monoclinic Bi1 Sb1 Te3 [#10], Ta_Bi defect, atomically ordered alloy by DD-RSH-CAM → nearest-neighbour Ta–Te distance, charge state +2 2.77 Å, distance of the Ta atom from the lattice site, charge +2 0.24 Å, nearest-neighbour Ta–Te distance, charge state +1 2.78 Å, distance of the Ta atom from the lattice site, charge +1 0.22 Å, nearest-neighbour Ta–Te distance, charge state 0 2.80 Å, distance of the Ta atom from the lattice site, charge 0 0.20 Å